Simulation summary

crystal	space group	case	theory	remark	result
BiTlS₂	R3m, no. 160	-	RPA@r2SCAN	-	energy of formation -0.54 eV per atom
Na₂Rb₃I₅	Immm, no. 71	-	SevenNet-l3i5+D3(BJ) (machine-learned potential)	-	bulk modulus 15 GPa
ZnAuNd₂Si₂	P6̄m2, no. 187	-	WC	-	density of states within about 0.2 eV of the Fermi level 5.188 states/eV per atom; spin polarisation near the Fermi level 96.37 %; largest spin moment on one atom 3.305 μB
MgGeF₄	Amm2, no. 38	-	PET-MAD-S 1.6 (machine-learned potential)	-	energy of formation -2.78 eV per atom
InAuAg₂	P4/mmm, no. 123	-	GGA-PBEsol	-	volume 17.8 Å³ per atom
CuZrBa	P4/nmm, no. 129	cell parameters taken from BaZrPt	BLYP	-	density of states within about 0.2 eV of the Fermi level 1.323 states/eV per atom
Mg₃Sn₃Se₅Te	P3m1, no. 156	-	r2SCAN meta-GGA	without LO-TO splitting	top optical phonon 294 cm⁻¹
TaNb5S6	P-31m	+2% biaxial strain in the (0001) plane	TM	-	computed band gap 0.00 eV
Y₂AsN	P4/mmm, no. 123	-	WC	-	volume 19.4 Å³ per atom
Pd₃Ni₃Ti₂	C222, no. 21	-	DFT-LDA	-	volume 12.7 Å³ per atom
B₃AlP₂Sb₂	P3m1, no. 156	-	r2SCAN meta-GGA	-	lowest optical phonon at the zone centre (negative if imaginary) 77.64 cm⁻¹
Pt5Ag	P4/mmm	-	EAM (force field)	-	lowest optical phonon at the zone centre (negative if imaginary) 44.93 cm⁻¹
Al₃In₄P₆As	Cm, no. 8	cell parameters taken from In₄Al₃P₆Sb	GGA-PBEsol	doubtful	mean electronic relative permittivity 10.28; long-wavelength refractive index (mean over directions) 3.206
Zn₄Au₄MgLiBa₂	C2/m, no. 12	-	GGA-PBEsol	-	lowest optical phonon at the zone centre (negative if imaginary) 36.69 cm⁻¹
ZrTaB₄	P6/mmm, no. 191	-	GGA-PBEsol	-	energy of formation -0.91 eV per atom
AuPtTi₂	P4/mmm, no. 123	-	HSE06 hybrid DFT	-	computed band gap 0.00 eV